Relaxed structures from a DFT study of Hg on Zn's site at the threading edge (a-type) dislocation in ZnO (P63mc)

They can include metastable forms and reference structures, such as a clean host or a free molecule. Learned potentials proposed many of the starting structures, and made any amorphous part.

The defect in the dipole's cell (HgO340Zn339), relaxed in r2SCAN:
680
Lattice="27.3351 0 0 1.646 28.0585 -0.0001 0 0 10.4225" pbc="T T T"
Zn 9.099 9.173 0
Zn 21.316 14.097 0.001
Zn 19.795 16.97 -0.001
Zn 18.518 20.138 0
Zn 24.887 22.931 0.001
Zn 17.691 22.96 0.001
Zn 21.314 19.606 0.173
O 3.353 8.881 1.95
O 9.122 9.223 1.942
O 6.186 9.269 1.933
O 4.566 12.001 1.942
O 10.742 11.967 1.946
O 7.668 12.12 1.95
O 19.823 17.035 1.947
O 22.805 17.017 1.944
O 25.757 17.334 1.948
O 27.069 20.352 1.947
O 19.638 0.175 1.981
O 23.025 0.204 1.983
O 16.254 0.256 1.985
O 26.459 0.338 1.98
O 12.829 0.443 1.984
O 2.577 0.521 1.981
O 9.402 0.635 1.988
O 6.007 0.662 1.987
O 17.962 2.921 1.978
O 21.329 2.892 1.977
O 24.714 2.947 1.977
O 14.575 3.036 1.98
O 0.806 3.085 1.977
O 11.146 3.242 1.985
O 4.261 3.293 1.984
O 7.703 3.458 1.999
O 19.667 5.637 1.973
O 22.997 5.642 1.972
O 16.335 5.71 1.973
O 26.351 5.724 1.971
O 2.414 5.893 1.97
O 12.969 5.86 1.974
O 9.53 6.143 1.987
O 5.879 6.204 1.987
O 21.326 8.439 1.966
O 18.145 8.489 1.965
O 24.51 8.492 1.963
O 15.011 8.634 1.963
O 27.651 8.646 1.96
O 11.967 8.846 1.955
O 19.77 11.302 1.961
O 22.871 11.3 1.96
O 16.702 11.449 1.96
O 25.943 11.449 1.957
O 1.617 11.697 1.952
O 13.69 11.679 1.956
O 21.316 14.125 1.955
O 24.358 14.243 1.951
O 18.276 14.254 1.954
O 15.283 14.514 1.955
O 27.351 14.519 1.951
O 3.008 14.776 1.95
O 12.293 14.756 1.953
O 6.094 14.922 1.955
O 9.227 14.914 1.956
O 16.868 17.345 1.952
O 1.432 17.572 1.953
O 13.86 17.565 1.956
O 4.517 17.718 1.958
O 10.789 17.712 1.96
O 7.656 17.764 1.961
O 21.319 19.954 1.994
O 18.556 20.184 1.959
O 24.061 20.168 1.956
O 15.543 20.363 1.952
O 2.86 20.48 1.958
O 6.049 20.549 1.963
O 12.431 20.485 1.961
O 9.253 20.551 1.964
O 17.765 22.924 1.991
O 24.812 22.894 1.989
O 14.341 23.136 1.976
O 28.259 23.1 1.973
O 4.304 23.234 1.972
O 7.65 23.285 1.973
O 10.987 23.253 1.974
O 19.594 25.529 1.992
O 22.974 25.508 1.991
O 16.155 25.715 1.983
O 26.423 25.654 1.981
O 2.538 25.836 1.978
O 12.731 25.907 1.981
O 5.957 25.969 1.979
O 9.343 25.993 1.981
O 21.285 22.714 2.248
Zn 16.243 2.14 2.597
Zn 19.638 2.054 2.597
Zn 23.033 2.085 2.597
Zn 26.458 2.22 2.596
Zn 12.817 2.329 2.598
Zn 2.578 2.406 2.597
Zn 9.38 2.53 2.6
Zn 6.016 2.555 2.599
Zn 17.985 4.793 2.598
Zn 21.333 4.764 2.598
Zn 24.691 4.821 2.597
Zn 14.621 4.91 2.597
Zn 0.749 4.958 2.595
Zn 11.2 5.116 2.599
Zn 4.2 5.167 2.599
Zn 7.697 5.363 2.603
Zn 19.721 7.501 2.602
Zn 22.933 7.505 2.602
Zn 16.534 7.566 2.602
Zn 26.128 7.58 2.599
Zn 1.92 7.711 2.596
Zn 13.412 7.688 2.599
Zn 4.927 7.906 2.594
Zn 10.392 7.868 2.598
Zn 18.188 10.343 2.604
Zn 21.321 10.293 2.604
Zn 24.456 10.345 2.602
Zn 15.114 10.488 2.599
Zn 27.537 10.498 2.596
Zn 3.209 10.729 2.586
Zn 12.105 10.698 2.59
Zn 6.148 11.095 2.602
Zn 9.162 11.055 2.606
Zn 19.754 13.145 2.602
Zn 22.877 13.143 2.601
Zn 16.687 13.299 2.596
Zn 25.952 13.298 2.593
Zn 13.695 13.535 2.59
Zn 1.61 13.552 2.587
Zn 4.598 13.84 2.597
Zn 10.707 13.809 2.598
Zn 7.657 13.955 2.606
Zn 21.309 15.953 2.603
Zn 18.234 16.093 2.594
Zn 24.395 16.081 2.591
Zn 15.278 16.371 2.591
Zn 27.353 16.374 2.588
Zn 3.024 16.626 2.595
Zn 12.274 16.607 2.597
Zn 6.099 16.771 2.602
Zn 9.206 16.762 2.603
Zn 22.781 18.836 2.6
Zn 19.844 18.858 2.605
Zn 16.974 19.202 2.587
Zn 25.642 19.189 2.583
Zn 1.336 19.429 2.589
Zn 13.948 19.423 2.591
Zn 4.471 19.575 2.594
Zn 7.651 19.622 2.598
Zn 10.824 19.569 2.597
Zn 23.11 21.842 2.598
Zn 19.455 21.877 2.6
Zn 16.003 22.186 2.571
Zn 26.581 22.169 2.566
Zn 2.642 22.336 2.583
Zn 12.639 22.341 2.587
Zn 5.987 22.413 2.591
Zn 9.311 22.415 2.593
Zn 21.281 24.643 2.618
Zn 17.832 24.803 2.586
Zn 24.731 24.769 2.585
Zn 14.399 25.009 2.593
Zn 28.19 24.971 2.59
Zn 4.277 25.107 2.593
Zn 11.017 25.125 2.596
Zn 7.654 25.157 2.597
Zn 19.575 27.422 2.594
Zn 22.981 27.4 2.594
Zn 26.418 27.536 2.596
Zn 16.146 27.6 2.597
Zn 2.537 27.717 2.595
Zn 12.719 27.792 2.597
Zn 5.968 27.851 2.597
Zn 9.344 27.874 2.601
Zn 7.64 8.38 2.779
O 4.907 7.905 4.548
O 6.167 11.046 4.549
O 24.406 16.063 4.549
O 19.838 18.816 4.545
O 22.784 18.795 4.539
O 19.638 2.071 4.586
O 23.032 2.105 4.584
O 16.244 2.157 4.586
O 26.458 2.244 4.583
O 12.816 2.347 4.588
O 2.578 2.427 4.587
O 9.384 2.531 4.595
O 6.012 2.558 4.593
O 17.987 4.807 4.579
O 21.333 4.779 4.578
O 24.689 4.838 4.577
O 14.624 4.924 4.58
O 0.747 4.977 4.577
O 11.198 5.13 4.588
O 4.205 5.186 4.586
O 7.705 5.323 4.604
O 19.721 7.507 4.57
O 22.931 7.513 4.569
O 16.536 7.569 4.567
O 26.123 7.585 4.564
O 1.913 7.712 4.557
O 13.415 7.688 4.562
O 10.397 7.865 4.555
O 7.624 8.057 4.613
O 18.184 10.339 4.567
O 21.32 10.292 4.568
O 24.459 10.342 4.565
O 15.107 10.479 4.564
O 27.542 10.491 4.56
O 3.215 10.73 4.553
O 12.096 10.694 4.558
O 9.137 10.997 4.555
O 19.749 13.137 4.563
O 22.881 13.136 4.562
O 16.674 13.286 4.56
O 25.964 13.286 4.557
O 1.622 13.544 4.556
O 13.682 13.525 4.56
O 4.614 13.819 4.556
O 10.689 13.784 4.559
O 7.657 13.93 4.559
O 21.309 15.937 4.557
O 18.223 16.074 4.553
O 15.273 16.36 4.56
O 27.358 16.365 4.556
O 3.032 16.612 4.56
O 12.265 16.591 4.564
O 9.202 16.748 4.566
O 6.103 16.757 4.564
O 16.984 19.192 4.556
O 25.633 19.181 4.55
O 1.333 19.417 4.562
O 13.951 19.41 4.566
O 4.471 19.568 4.568
O 7.651 19.616 4.57
O 10.824 19.56 4.57
O 19.423 21.905 4.635
O 23.143 21.877 4.635
O 15.988 22.187 4.576
O 26.597 22.174 4.573
O 2.645 22.34 4.575
O 12.634 22.342 4.578
O 5.988 22.418 4.577
O 9.31 22.419 4.578
O 21.28 24.629 4.639
O 17.824 24.823 4.585
O 24.739 24.792 4.585
O 14.397 25.023 4.585
O 28.191 24.991 4.583
O 4.276 25.123 4.582
O 11.016 25.137 4.584
O 7.654 25.17 4.583
O 19.575 27.434 4.591
O 22.982 27.412 4.59
O 16.144 27.62 4.59
O 26.419 27.561 4.587
O 2.537 27.741 4.585
O 12.72 27.806 4.589
O 5.966 27.867 4.587
O 9.343 27.887 4.589
Zn 5.935 6.255 5.146
Zn 19.637 0.189 5.206
Zn 23.021 0.222 5.202
Zn 16.256 0.272 5.202
Zn 26.459 0.364 5.201
Zn 2.578 0.545 5.201
Zn 12.829 0.462 5.201
Zn 9.403 0.643 5.202
Zn 6.005 0.672 5.202
Zn 17.962 2.934 5.201
Zn 21.328 2.906 5.201
Zn 24.713 2.965 5.198
Zn 0.808 3.107 5.195
Zn 14.575 3.051 5.198
Zn 4.266 3.318 5.194
Zn 11.143 3.259 5.196
Zn 7.703 3.44 5.198
Zn 19.666 5.642 5.197
Zn 22.998 5.647 5.196
Zn 16.33 5.712 5.192
Zn 26.357 5.73 5.187
Zn 2.435 5.901 5.17
Zn 12.955 5.863 5.177
Zn 9.492 6.166 5.157
Zn 21.325 8.433 5.203
Zn 18.145 8.481 5.203
Zn 24.51 8.484 5.201
Zn 15.012 8.622 5.199
Zn 27.647 8.634 5.197
Zn 11.974 8.838 5.195
Zn 3.337 8.878 5.192
Zn 6.189 9.231 5.204
Zn 9.099 9.173 5.212
Zn 19.767 11.289 5.209
Zn 22.875 11.287 5.209
Zn 16.693 11.435 5.204
Zn 25.951 11.436 5.202
Zn 1.621 11.689 5.194
Zn 13.684 11.668 5.197
Zn 10.726 11.942 5.197
Zn 4.577 11.982 5.195
Zn 7.667 12.102 5.207
Zn 21.316 14.1 5.213
Zn 18.26 14.232 5.205
Zn 24.375 14.222 5.204
Zn 15.269 14.504 5.195
Zn 27.364 14.51 5.192
Zn 12.278 14.74 5.2
Zn 3.021 14.764 5.197
Zn 6.098 14.914 5.205
Zn 9.221 14.905 5.206
Zn 19.804 16.984 5.213
Zn 22.825 16.969 5.211
Zn 16.858 17.341 5.194
Zn 25.767 17.333 5.191
Zn 1.439 17.564 5.2
Zn 13.852 17.555 5.202
Zn 4.52 17.714 5.206
Zn 10.785 17.706 5.208
Zn 7.655 17.762 5.208
Zn 18.56 20.168 5.192
Zn 24.056 20.151 5.189
Zn 15.546 20.36 5.203
Zn 27.065 20.353 5.2
Zn 2.856 20.484 5.203
Zn 12.433 20.485 5.206
Zn 6.047 20.554 5.207
Zn 9.254 20.555 5.208
Zn 21.282 22.709 5.191
Zn 17.75 22.949 5.195
Zn 24.824 22.919 5.194
Zn 14.345 23.149 5.201
Zn 28.254 23.117 5.198
Zn 4.3 23.249 5.202
Zn 7.649 23.299 5.204
Zn 10.99 23.265 5.204
Zn 19.587 25.541 5.208
Zn 22.981 25.52 5.208
Zn 16.156 25.734 5.204
Zn 26.422 25.677 5.204
Zn 2.537 25.86 5.202
Zn 12.732 25.923 5.203
Zn 5.955 25.986 5.203
Zn 9.343 26.008 5.204
Zn 21.319 19.654 5.391
O 6.186 9.269 7.144
O 24.072 20.146 7.137
O 18.546 20.162 7.143
O 19.638 0.172 7.195
O 23.024 0.204 7.192
O 16.254 0.257 7.193
O 26.46 0.339 7.19
O 12.829 0.443 7.194
O 2.577 0.521 7.192
O 9.402 0.635 7.199
O 6.007 0.662 7.198
O 17.962 2.921 7.189
O 21.328 2.892 7.188
O 24.714 2.947 7.187
O 14.576 3.036 7.19
O 0.806 3.086 7.188
O 11.146 3.242 7.196
O 4.261 3.293 7.195
O 7.703 3.458 7.21
O 19.667 5.637 7.184
O 22.997 5.642 7.183
O 16.335 5.709 7.184
O 26.351 5.724 7.182
O 2.414 5.893 7.181
O 12.97 5.86 7.185
O 9.53 6.143 7.198
O 5.878 6.204 7.198
O 21.326 8.439 7.177
O 18.145 8.489 7.176
O 24.51 8.492 7.175
O 15.011 8.634 7.174
O 27.65 8.646 7.17
O 11.966 8.846 7.166
O 3.353 8.881 7.16
O 9.122 9.223 7.153
O 19.77 11.302 7.172
O 22.871 11.3 7.171
O 16.702 11.45 7.171
O 25.943 11.449 7.168
O 1.618 11.697 7.162
O 13.69 11.678 7.166
O 4.566 12.001 7.153
O 10.742 11.967 7.157
O 7.668 12.12 7.161
O 21.316 14.126 7.166
O 24.358 14.244 7.162
O 18.277 14.255 7.165
O 15.282 14.513 7.165
O 27.351 14.517 7.161
O 3.009 14.776 7.161
O 12.293 14.756 7.164
O 6.094 14.922 7.166
O 9.226 14.914 7.167
O 19.824 17.04 7.161
O 22.804 17.021 7.158
O 16.865 17.343 7.161
O 25.761 17.332 7.157
O 1.434 17.571 7.164
O 13.859 17.565 7.167
O 4.517 17.718 7.169
O 10.788 17.711 7.171
O 7.656 17.764 7.172
O 21.32 19.98 7.222
O 15.54 20.363 7.165
O 27.073 20.352 7.161
O 2.862 20.48 7.168
O 6.049 20.549 7.173
O 12.429 20.485 7.171
O 9.252 20.551 7.175
O 21.283 22.731 7.217
O 17.746 22.934 7.177
O 24.83 22.903 7.174
O 14.339 23.136 7.183
O 28.26 23.1 7.179
O 4.304 23.234 7.181
O 7.65 23.286 7.183
O 10.986 23.253 7.184
O 19.579 25.532 7.198
O 22.99 25.511 7.198
O 16.153 25.716 7.195
O 26.425 25.655 7.193
O 2.539 25.836 7.188
O 12.73 25.908 7.192
O 5.957 25.969 7.19
O 9.342 25.994 7.192
Zn 23.122 21.842 7.685
Zn 19.444 21.878 7.691
Zn 16.244 2.139 7.808
Zn 19.638 2.053 7.809
Zn 23.032 2.085 7.808
Zn 26.458 2.22 7.807
Zn 12.817 2.33 7.808
Zn 2.578 2.406 7.808
Zn 9.38 2.53 7.81
Zn 6.016 2.555 7.81
Zn 17.985 4.793 7.809
Zn 21.332 4.763 7.809
Zn 24.691 4.82 7.808
Zn 14.621 4.91 7.808
Zn 0.749 4.958 7.806
Zn 11.2 5.116 7.81
Zn 4.2 5.167 7.81
Zn 7.697 5.363 7.814
Zn 19.721 7.501 7.814
Zn 22.933 7.505 7.813
Zn 16.534 7.566 7.813
Zn 26.128 7.58 7.81
Zn 1.92 7.711 7.807
Zn 13.412 7.687 7.809
Zn 4.927 7.906 7.805
Zn 10.392 7.868 7.809
Zn 18.188 10.343 7.814
Zn 21.321 10.293 7.815
Zn 24.456 10.345 7.813
Zn 15.114 10.488 7.81
Zn 27.537 10.498 7.807
Zn 3.209 10.729 7.797
Zn 12.105 10.698 7.801
Zn 6.148 11.095 7.814
Zn 9.162 11.055 7.817
Zn 19.753 13.146 7.813
Zn 22.877 13.144 7.811
Zn 16.688 13.3 7.806
Zn 25.952 13.299 7.803
Zn 13.695 13.535 7.801
Zn 1.61 13.552 7.798
Zn 4.598 13.84 7.808
Zn 10.707 13.808 7.81
Zn 7.658 13.955 7.817
Zn 21.309 15.954 7.812
Zn 18.234 16.096 7.801
Zn 24.395 16.083 7.799
Zn 15.276 16.37 7.801
Zn 27.355 16.373 7.798
Zn 3.025 16.625 7.806
Zn 12.273 16.606 7.808
Zn 6.1 16.77 7.813
Zn 9.206 16.762 7.814
Zn 22.781 18.843 7.811
Zn 19.846 18.866 7.815
Zn 16.972 19.2 7.797
Zn 25.645 19.187 7.794
Zn 1.339 19.428 7.8
Zn 13.946 19.422 7.803
Zn 4.472 19.575 7.805
Zn 7.651 19.622 7.809
Zn 10.824 19.568 7.807
Zn 16.002 22.188 7.779
Zn 26.583 22.17 7.774
Zn 2.642 22.336 7.791
Zn 12.638 22.341 7.796
Zn 5.987 22.413 7.801
Zn 9.311 22.415 7.803
Zn 21.28 24.637 7.784
Zn 17.826 24.799 7.805
Zn 24.737 24.765 7.805
Zn 14.397 25.009 7.802
Zn 28.191 24.97 7.8
Zn 4.278 25.106 7.804
Zn 11.016 25.125 7.807
Zn 7.654 25.157 7.807
Zn 19.574 27.419 7.811
Zn 22.983 27.397 7.81
Zn 26.417 27.537 7.805
Zn 16.146 27.602 7.805
Zn 2.537 27.717 7.805
Zn 12.719 27.792 7.807
Zn 5.968 27.852 7.807
Zn 9.344 27.874 7.811
Zn 7.64 8.38 7.991
O 23.368 21.831 9.706
O 19.206 21.856 9.71
O 19.638 2.076 9.797
O 23.036 2.113 9.795
O 16.241 2.165 9.797
O 26.46 2.248 9.794
O 2.579 2.429 9.798
O 12.814 2.35 9.799
O 9.383 2.533 9.805
O 6.012 2.559 9.804
O 17.987 4.809 9.79
O 21.333 4.781 9.79
O 24.69 4.841 9.788
O 14.622 4.927 9.791
O 0.748 4.979 9.788
O 11.197 5.132 9.799
O 4.206 5.186 9.797
O 7.705 5.324 9.815
O 19.721 7.507 9.781
O 22.931 7.513 9.78
O 16.536 7.569 9.778
O 26.124 7.586 9.775
O 1.913 7.712 9.768
O 13.414 7.688 9.773
O 4.907 7.905 9.759
O 10.397 7.865 9.766
O 7.624 8.057 9.824
O 18.184 10.338 9.778
O 21.32 10.291 9.779
O 24.46 10.342 9.776
O 15.105 10.478 9.775
O 27.543 10.49 9.771
O 3.216 10.729 9.764
O 12.095 10.693 9.769
O 6.167 11.045 9.76
O 9.137 10.997 9.766
O 19.748 13.136 9.774
O 22.881 13.134 9.773
O 16.671 13.282 9.771
O 25.966 13.283 9.768
O 1.625 13.54 9.767
O 13.679 13.521 9.77
O 4.615 13.818 9.767
O 10.688 13.783 9.77
O 7.657 13.929 9.771
O 21.308 15.934 9.767
O 18.215 16.066 9.762
O 24.411 16.056 9.758
O 15.262 16.351 9.77
O 27.367 16.356 9.766
O 3.036 16.61 9.772
O 12.26 16.589 9.775
O 9.2 16.747 9.777
O 6.104 16.756 9.775
O 19.815 18.806 9.758
O 22.8 18.789 9.754
O 16.953 19.171 9.767
O 25.66 19.162 9.763
O 1.347 19.413 9.773
O 13.937 19.406 9.777
O 4.475 19.567 9.778
O 7.65 19.615 9.781
O 10.819 19.559 9.78
O 15.95 22.189 9.786
O 26.637 22.176 9.782
O 2.658 22.34 9.785
O 12.622 22.342 9.787
O 5.991 22.418 9.787
O 9.307 22.419 9.789
O 21.278 24.745 9.777
O 17.815 24.831 9.808
O 24.748 24.8 9.807
O 14.391 25.028 9.796
O 28.197 24.996 9.794
O 4.279 25.124 9.793
O 11.013 25.139 9.795
O 7.654 25.171 9.794
O 22.991 27.433 9.804
O 19.565 27.455 9.805
O 16.139 27.628 9.799
O 26.423 27.569 9.797
O 2.54 27.744 9.796
O 12.717 27.809 9.8
O 5.967 27.868 9.798
O 9.342 27.888 9.8
Zn 19.637 0.191 10.412
Zn 23.028 0.231 10.414
Zn 16.249 0.281 10.415
Zn 26.463 0.368 10.412
Zn 2.579 0.547 10.412
Zn 12.825 0.466 10.413
Zn 9.401 0.645 10.414
Zn 6.005 0.674 10.414
Zn 17.961 2.936 10.412
Zn 21.329 2.907 10.412
Zn 24.716 2.968 10.41
Zn 0.81 3.109 10.407
Zn 14.572 3.055 10.409
Zn 4.267 3.319 10.405
Zn 11.142 3.261 10.407
Zn 7.702 3.441 10.409
Zn 19.666 5.642 10.408
Zn 22.999 5.648 10.407
Zn 16.33 5.713 10.403
Zn 26.358 5.731 10.399
Zn 2.436 5.901 10.381
Zn 12.953 5.864 10.389
Zn 9.492 6.167 10.368
Zn 5.935 6.255 10.357
Zn 21.325 8.433 10.415
Zn 18.144 8.48 10.414
Zn 24.51 8.484 10.412
Zn 15.011 8.621 10.41
Zn 27.648 8.634 10.408
Zn 11.973 8.838 10.407
Zn 3.337 8.878 10.404
Zn 6.19 9.23 10.415
Zn 19.766 11.287 10.421
Zn 22.875 11.286 10.42
Zn 16.692 11.432 10.415
Zn 25.952 11.434 10.413
Zn 1.622 11.687 10.406
Zn 13.683 11.665 10.408
Zn 10.726 11.942 10.409
Zn 4.578 11.981 10.406
Zn 7.667 12.102 10.419
Zn 18.257 14.225 10.417
Zn 24.377 14.217 10.415
Zn 15.265 14.497 10.407
Zn 27.367 14.504 10.405
Zn 12.276 14.739 10.411
Zn 3.023 14.762 10.409
Zn 6.098 14.914 10.417
Zn 9.22 14.905 10.418
Zn 22.83 16.957 10.42
Zn 16.845 17.325 10.407
Zn 25.778 17.317 10.404
Zn 1.444 17.561 10.411
Zn 13.847 17.553 10.413
Zn 4.522 17.714 10.417
Zn 10.782 17.706 10.419
Zn 7.654 17.762 10.42
Zn 24.093 20.123 10.421
Zn 15.529 20.359 10.41
Zn 27.081 20.351 10.407
Zn 2.863 20.485 10.415
Zn 12.425 20.487 10.418
Zn 6.048 20.555 10.418
Zn 9.251 20.556 10.42
Hg 21.29 22.483 10.352
Zn 28.276 23.124 10.413
Zn 14.323 23.155 10.414
Zn 4.307 23.252 10.414
Zn 7.649 23.3 10.416
Zn 10.983 23.268 10.416
Zn 22.981 25.535 10.415
Zn 19.586 25.555 10.415
Zn 16.146 25.744 10.414
Zn 26.431 25.688 10.414
Zn 2.542 25.864 10.414
Zn 12.728 25.927 10.415
Zn 5.957 25.989 10.414
Zn 9.342 26.01 10.415
